r2SCAN predicts that Nb2Pb3O8 (space group R-3m) has an average electron effective mass of 1.69 mₑ.

r2SCAN+D3(BJ) gives CaAl2Se4 (space group I-4) an average electron effective mass of 0.28 mₑ.

r2SCAN gives GaAl4P4N (space group P1) (remark: doubtful) an average electron effective mass of 0.32 mₑ.

r2SCAN+D3(BJ)-ATM gives Mg2GeSiP4 (space group I-4) (remark: doubtful) an average electron effective mass of 0.38 mₑ.

r2SCAN predicts that AgAlSiTe4 (space group I-4) has an average electron effective mass of 0.49 mₑ.

PBEsol gives NaLaRuH6 (space group F-43m) an average electron effective mass of 0.70 mₑ.

LDA predicts that Al3InP2SbAs (space group Cm) has an average electron effective mass of 0.21 mₑ.

r2SCAN predicts that Bi2CaS4 (space group C2/m) has an average electron effective mass of 0.34 mₑ.